DFT results

## CsCl-type TlLa
r²SCAN results
plasma frequency: 3.57 eV
rms Fermi velocity: 4.59 ×10⁵ m/s
resistivity times mean free path: 24.4 ×10⁻¹⁶ Ω m²